Simulation summary

Compound  System  Functional  Remark  Result
perovskite-phase SrTiO3 with Ba occupying 4 of the Sr sites in 8 formula units  one quasi-random cell, (001) film at 0% biaxial strain, space group Cc, pseudocubic axes a ≤ b  PBEsol on r2SCAN+rVV10 geometries  not checked against measurements; for one orientation of the dopants  mean Born effective charge of Sr along a 2.59 e; mean Born effective charge of Sr along b 2.59 e; mean Born effective charge of Sr along c 2.58 e; mean Born effective charge of Ba along a 2.77 e; mean Born effective charge of Ba along b 2.77 e; mean Born effective charge of Ba along c 2.78 e
perovskite SrTiO3 with 1 Y for Ti and 1 F for O in 8 formula units  lowest arrangement found, stress-free, space group P1, pseudocubic axes a ≤ b ≤ c  PBEsol on r2SCAN+rVV10 geometries  not checked against measurements  mean Born effective charge of Sr along a 2.52 e; mean Born effective charge of Sr along b 2.52 e; mean Born effective charge of Sr along c 2.57 e; mean Born effective charge of Ti along a 6.30 e; mean Born effective charge of Ti along b 6.18 e; mean Born effective charge of Ti along c 5.81 e
4-formula-unit SrTiO3 perovskite supercell with 1 La substituted for Sr and 1 Al for Ti  lowest arrangement found, (001) film clamped to the lattice of SrRuO3, space group P1, pseudocubic axes a ≤ b  PBEsol on r2SCAN+rVV10 geometries  not checked against measurements; for one orientation of the dopants  mean Born effective charge of Sr along a 2.58 e; mean Born effective charge of Sr along b 2.58 e; mean Born effective charge of Sr along c 2.60 e; mean Born effective charge of La along a 4.41 e; mean Born effective charge of La along b 4.14 e; mean Born effective charge of La along c 4.18 e
Ruddlesden-Popper Sr2TiO4 supercell (4 f.u.) in which Ba replaces 1 of the Sr atoms  P4mm, zero stress, ideal RP cell axes, a ≤ b  PBEsol on r2SCAN+rVV10 geometries  not checked against measurements  mean Born effective charge of Sr along a 2.39 e; mean Born effective charge of Sr along b 2.39 e; mean Born effective charge of Sr along c 2.71 e; mean Born effective charge of Ba along a 2.61 e; mean Born effective charge of Ba along b 2.61 e; mean Born effective charge of Ba along c 2.97 e
perovskite superlattice with SrTiO3 and SrHfO3 layered parallel to the (110) plane  P21 structure at zero stress, 1 + 1 cation planes per period, a ≤ b (pseudocubic)  PBEsol on r2SCAN+rVV10 geometries  not checked against measurements  mean Born effective charge of Sr along a 2.52 e; mean Born effective charge of Sr along b 2.54 e; mean Born effective charge of Sr along c 2.53 e; mean Born effective charge of Hf along a 6.35 e; mean Born effective charge of Hf along b 6.32 e; mean Born effective charge of Hf along c 5.72 e
perovskite polymorph of SrHfO3  coherent (001) layer, biaxial misfit strain u_m = +3%, Pnma phase, pseudo-cubic axes ordered a ≤ b  PBEsol on r2SCAN+rVV10 geometries  not checked against measurements  mean Born effective charge of Sr along a 2.55 e; mean Born effective charge of Sr along b 2.55 e; mean Born effective charge of Sr along c 2.43 e; mean Born effective charge of Hf along a 5.63 e; mean Born effective charge of Hf along b 5.63 e; mean Born effective charge of Hf along c 5.86 e
SrTiO3 perovskite (2 Ta_Ti + 1 Sr vacancy per 4 f.u.)  zero-stress geometry in C2, lowest-energy atomic arrangement found, axes chosen so that a_pc ≤ b_pc ≤ c_pc  PBEsol on r2SCAN+rVV10 geometries  not checked against measurements; its symmetry isn't settled  mean Born effective charge of Sr along a 2.50 e; mean Born effective charge of Sr along b 2.53 e; mean Born effective charge of Sr along c 2.50 e; mean Born effective charge of Ti along a 7.36 e; mean Born effective charge of Ti along b 7.31 e; mean Born effective charge of Ti along c 7.40 e
perovskite SrTiO3 with 1 Sc_Ti and 1 Ta_Ti substitutions in 4 formula units  zero-stress geometry in P1, lowest-energy atomic arrangement found, axes chosen so that a_pc ≤ b_pc ≤ c_pc  PBEsol on r2SCAN+rVV10 geometries  not checked against measurements; its symmetry isn't settled  mean Born effective charge of Sr along a 2.51 e; mean Born effective charge of Sr along b 2.51 e; mean Born effective charge of Sr along c 2.62 e; mean Born effective charge of Ti along a 6.69 e; mean Born effective charge of Ti along b 6.69 e; mean Born effective charge of Ti along c 6.30 e
Ruddlesden-Popper Sr2TiO4 with 2 Al for Ti and 1 O vacancy in 4 formula units  lowest arrangement found, stress-free, space group Cmmm, the ideal Ruddlesden-Popper cell's axes a ≤ b  PBEsol on r2SCAN+rVV10 geometries  not checked against measurements  mean Born effective charge of Sr along a 2.33 e; mean Born effective charge of Sr along b 2.45 e; mean Born effective charge of Sr along c 2.57 e; mean Born effective charge of Al along a 3.17 e; mean Born effective charge of Al along b 2.09 e; mean Born effective charge of Al along c 3.12 e
perovskite superlattice with SrTiO3 and BaZrO3 layered parallel to the (001) plane  1 and 1 cation planes in turn, stress-free, space group Pc, pseudocubic axes a ≤ b  PBEsol on r2SCAN+rVV10 geometries  not checked against measurements  mean Born effective charge of Sr along a 2.54 e; mean Born effective charge of Sr along b 2.54 e; mean Born effective charge of Sr along c 2.65 e; mean Born effective charge of Ba along a 2.74 e; mean Born effective charge of Ba along b 2.74 e; mean Born effective charge of Ba along c 2.74 e
perovskite polymorph of SrTiO3  (001) thin film with in-plane lattice fixed to that of LaNiO3, I4cm structure, pseudocubic frame with a ≤ b  PBEsol on r2SCAN+rVV10 geometries  not checked against measurements  mean Born effective charge of Sr along a 2.50 e; mean Born effective charge of Sr along b 2.50 e; mean Born effective charge of Sr along c 2.64 e; mean Born effective charge of Ti along a 7.21 e; mean Born effective charge of Ti along b 7.21 e; mean Born effective charge of Ti along c 5.98 e
Ruddlesden-Popper Sr3Ti2O7  (001) film at +0.5% biaxial strain, space group I4/mmm, the ideal Ruddlesden-Popper cell's axes a ≤ b  PBEsol on r2SCAN+rVV10 geometries  not checked against measurements  mean Born effective charge of Sr along a 2.44 e; mean Born effective charge of Sr along b 2.44 e; mean Born effective charge of Sr along c 2.69 e; mean Born effective charge of Ti along a 7.03 e; mean Born effective charge of Ti along b 7.03 e; mean Born effective charge of Ti along c 5.89 e
perovskite SrTiO3  (110) film at +0.5% biaxial strain, space group P1, pseudocubic axes a ≤ b  PBEsol on r2SCAN+rVV10 geometries  not checked against measurements; its symmetry isn't settled  mean Born effective charge of Sr along a 2.54 e; mean Born effective charge of Sr along b 2.55 e; mean Born effective charge of Sr along c 2.55 e; mean Born effective charge of Ti along a 7.14 e; mean Born effective charge of Ti along b 7.12 e; mean Born effective charge of Ti along c 6.84 e
perovskite-phase SrTiO3 with Ca occupying 4 of the Sr sites in 8 formula units  one quasi-random cell, (001) film clamped to the lattice of SrRuO3, space group Pm, pseudocubic axes a ≤ b  PBEsol on r2SCAN+rVV10 geometries  not checked against measurements; for one orientation of the dopants  mean Born effective charge of Sr along a 2.66 e; mean Born effective charge of Sr along b 2.57 e; mean Born effective charge of Sr along c 2.47 e; mean Born effective charge of Ca along a 2.47 e; mean Born effective charge of Ca along b 2.56 e; mean Born effective charge of Ca along c 2.57 e
perovskite SrHfO3 with 1 Mg_Hf and 2 Ta_Hf substitutions in 8 formula units  zero-stress geometry in P-1, lowest-energy atomic arrangement found, axes chosen so that a_pc ≤ b_pc ≤ c_pc  PBEsol on r2SCAN+rVV10 geometries  not checked against measurements  mean Born effective charge of Sr along a 2.55 e; mean Born effective charge of Sr along b 2.51 e; mean Born effective charge of Sr along c 2.55 e; mean Born effective charge of Mg along a 2.37 e; mean Born effective charge of Mg along b 2.61 e; mean Born effective charge of Mg along c 2.60 e
Sr2TiO4 (Ruddlesden-Popper)  film orientation: (001), biaxial strain: -0.5%, space group: I4/mmm, axes: ideal Ruddlesden-Popper cell with a ≤ b  PBEsol on r2SCAN+rVV10 geometries  not checked against measurements  mean Born effective charge of Sr along a 2.38 e; mean Born effective charge of Sr along b 2.38 e; mean Born effective charge of Sr along c 2.71 e; mean Born effective charge of Ti along a 7.08 e; mean Born effective charge of Ti along b 7.08 e; mean Born effective charge of Ti along c 5.10 e
perovskite polymorph of SrTiO3  (110) film clamped to the lattice of SrRuO3, space group Cc, pseudocubic axes a ≤ b  PBEsol on r2SCAN+rVV10 geometries  not checked against measurements; its symmetry isn't settled  mean Born effective charge of Sr along a 2.54 e; mean Born effective charge of Sr along b 2.54 e; mean Born effective charge of Sr along c 2.55 e; mean Born effective charge of Ti along a 7.12 e; mean Born effective charge of Ti along b 7.12 e; mean Born effective charge of Ti along c 6.95 e
perovskite superlattice with SrTiO3 and BaTiO3 layered parallel to the (001) plane  3 and 1 cation planes in turn, stress-free, space group Cm, pseudocubic axes a ≤ b  PBEsol on r2SCAN+rVV10 geometries  not checked against measurements; its symmetry isn't settled  mean Born effective charge of Sr along a 2.56 e; mean Born effective charge of Sr along b 2.56 e; mean Born effective charge of Sr along c 2.58 e; mean Born effective charge of Ba along a 2.80 e; mean Born effective charge of Ba along b 2.80 e; mean Born effective charge of Ba along c 2.73 e
SrHfO3 perovskite (2 Y_Hf + 1 O vacancy per 8 f.u.)  unstressed, most stable arrangement identified, Pm space group, pseudo-cubic notation with a ≤ b ≤ c  PBEsol on r2SCAN+rVV10 geometries  not checked against measurements  mean Born effective charge of Sr along a 2.51 e; mean Born effective charge of Sr along b 2.45 e; mean Born effective charge of Sr along c 2.48 e; mean Born effective charge of Hf along a 5.68 e; mean Born effective charge of Hf along b 5.53 e; mean Born effective charge of Hf along c 5.48 e
perovskite polymorph of SrZrO3  coherent (001) layer, biaxial misfit strain u_m = +2%, Pnma phase, pseudo-cubic axes ordered a ≤ b  PBEsol on r2SCAN+rVV10 geometries  not checked against measurements  mean Born effective charge of Sr along a 2.52 e; mean Born effective charge of Sr along b 2.52 e; mean Born effective charge of Sr along c 2.42 e; mean Born effective charge of Zr along a 5.88 e; mean Born effective charge of Zr along b 5.88 e; mean Born effective charge of Zr along c 6.06 e
a (111) superlattice of perovskite SrTiO3 and CaHfO3  1 and 1 cation planes in turn, stress-free, space group Pc, pseudocubic axes a ≤ b ≤ c  PBEsol on r2SCAN+rVV10 geometries  not checked against measurements  mean Born effective charge of Sr along a 2.45 e; mean Born effective charge of Sr along b 2.51 e; mean Born effective charge of Sr along c 2.51 e; mean Born effective charge of Ca along a 2.44 e; mean Born effective charge of Ca along b 2.48 e; mean Born effective charge of Ca along c 2.48 e
perovskite polymorph of SrTiO3  (111) film clamped to the lattice of SrVO3, space group P-1, pseudocubic axes a ≤ b ≤ c  PBEsol on r2SCAN+rVV10 geometries  not checked against measurements  mean Born effective charge of Sr along a 2.53 e; mean Born effective charge of Sr along b 2.54 e; mean Born effective charge of Sr along c 2.56 e; mean Born effective charge of Ti along a 7.26 e; mean Born effective charge of Ti along b 7.26 e; mean Born effective charge of Ti along c 7.26 e
perovskite-phase SrTiO3 with Ca occupying 4 of the Sr sites in 8 formula units  one quasi-random supercell, film orientation: (110), biaxial strain: +2%, space group: P1, pseudocubic axes: a ≤ b  PBEsol on r2SCAN+rVV10 geometries  not checked against measurements; for one orientation of the dopants  mean Born effective charge of Sr along a 2.52 e; mean Born effective charge of Sr along b 2.64 e; mean Born effective charge of Sr along c 2.51 e; mean Born effective charge of Ca along a 2.51 e; mean Born effective charge of Ca along b 2.49 e; mean Born effective charge of Ca along c 2.60 e
Ruddlesden-Popper Sr3Ti2O7 supercell (2 f.u.) in which Zr replaces 2 of the Ti atoms  lowest arrangement found, stress-free, space group P21/m, the ideal Ruddlesden-Popper cell's axes a ≤ b  PBEsol on r2SCAN+rVV10 geometries  not checked against measurements; its symmetry isn't settled  mean Born effective charge of Sr along a 2.43 e; mean Born effective charge of Sr along b 2.43 e; mean Born effective charge of Sr along c 2.64 e; mean Born effective charge of Zr along a 6.37 e; mean Born effective charge of Zr along b 6.37 e; mean Born effective charge of Zr along c 5.51 e
SrTiO3 perovskite (2 N_O + 1 O vacancy per 8 f.u.)  unstressed, most stable arrangement identified, Pm space group, pseudo-cubic notation with a ≤ b ≤ c  PBEsol on r2SCAN+rVV10 geometries  not checked against measurements  mean Born effective charge of Sr along a 2.51 e; mean Born effective charge of Sr along b 2.60 e; mean Born effective charge of Sr along c 2.48 e; mean Born effective charge of Ti along a 6.73 e; mean Born effective charge of Ti along b 6.35 e; mean Born effective charge of Ti along c 6.77 e
Ruddlesden-Popper Sr3Ti2O7 supercell (2 f.u.) in which Hf replaces 2 of the Ti atoms  lowest arrangement found, stress-free, space group Cc, the ideal Ruddlesden-Popper cell's axes a ≤ b  PBEsol on r2SCAN+rVV10 geometries  not checked against measurements  mean Born effective charge of Sr along a 2.41 e; mean Born effective charge of Sr along b 2.41 e; mean Born effective charge of Sr along c 2.73 e; mean Born effective charge of Ti along a 6.56 e; mean Born effective charge of Ti along b 6.56 e; mean Born effective charge of Ti along c 5.36 e
perovskite-phase SrTiO3 with Zr occupying 1 of the Ti sites in 4 formula units  (001) film coherently strained to SrRuO3, space group P4, pseudocubic axes with a ≤ b  PBEsol on r2SCAN+rVV10 geometries  not checked against measurements; functionals give different space groups; for one orientation of the dopants  mean Born effective charge of Sr along a 2.49 e; mean Born effective charge of Sr along b 2.49 e; mean Born effective charge of Sr along c 2.64 e; mean Born effective charge of Zr along a 6.49 e; mean Born effective charge of Zr along b 6.49 e; mean Born effective charge of Zr along c 6.50 e
SrO/BaO superlattice (rock salt, (110) orientation)  2 and 2 cation planes in turn, stress-free, space group Pmmn, pseudocubic axes a ≤ b  PBEsol on r2SCAN+rVV10 geometries  not checked against measurements  mean Born effective charge of Sr along a 2.51 e; mean Born effective charge of Sr along b 2.51 e; mean Born effective charge of Sr along c 2.37 e; mean Born effective charge of Ba along a 2.69 e; mean Born effective charge of Ba along b 2.69 e; mean Born effective charge of Ba along c 2.91 e
perovskite SrHfO3 with 1 Y_Hf and 1 Nb_Hf substitutions in 8 formula units  zero-stress geometry in P-1, lowest-energy atomic arrangement found, axes chosen so that a_pc ≤ b_pc ≤ c_pc  PBEsol on r2SCAN+rVV10 geometries  not checked against measurements  mean Born effective charge of Sr along a 2.46 e; mean Born effective charge of Sr along b 2.54 e; mean Born effective charge of Sr along c 2.53 e; mean Born effective charge of Hf along a 5.78 e; mean Born effective charge of Hf along b 5.78 e; mean Born effective charge of Hf along c 5.69 e
perovskite SrTiO3 with 1 Hf for Ti in 4 formula units  (001) film at +3% biaxial strain, space group P2, pseudocubic axes a ≤ b  PBEsol on r2SCAN+rVV10 geometries  not checked against measurements; for one orientation of the dopants  mean Born effective charge of Sr along a 2.59 e; mean Born effective charge of Sr along b 2.59 e; mean Born effective charge of Sr along c 2.47 e; mean Born effective charge of Hf along a 6.24 e; mean Born effective charge of Hf along b 6.24 e; mean Born effective charge of Hf along c 6.36 e
perovskite SrTiO3 with 1 Y_Ti and 1 Ta_Ti substitutions in 8 formula units  zero-stress geometry in P1, lowest-energy atomic arrangement found, axes chosen so that a_pc ≤ b_pc ≤ c_pc  PBEsol on r2SCAN+rVV10 geometries  not checked against measurements  mean Born effective charge of Sr along a 2.55 e; mean Born effective charge of Sr along b 2.55 e; mean Born effective charge of Sr along c 2.54 e; mean Born effective charge of Ti along a 6.28 e; mean Born effective charge of Ti along b 6.27 e; mean Born effective charge of Ti along c 5.88 e
SrTiO3 perovskite (1 W_Ti + 1 Sr vacancy per 8 f.u.)  lowest arrangement found, stress-free, space group R3, pseudocubic axes a ≤ b ≤ c  PBEsol on r2SCAN+rVV10 geometries  not checked against measurements  mean Born effective charge of Sr along a 2.54 e; mean Born effective charge of Sr along b 2.54 e; mean Born effective charge of Sr along c 2.54 e; mean Born effective charge of Ti along a 7.01 e; mean Born effective charge of Ti along b 7.01 e; mean Born effective charge of Ti along c 7.01 e